Simulation summary

r2SCAN gives rhombohedral KLi$_2$ScCl$_6$ (R3, No. 146) an energy above the convex hull of 36 meV/atom, a cohesive energy of the solid of 3.82 eV per atom and a mass density of 2.18 g/cm3. r2SCAN gives Sc3NiGa3 (C2/m) a n(Ga 4p) per atom summed over filled states of 2.7 and a normalized first moment of the occupied Ga 4p projected density of states about E$_F$ of -2.29 eV.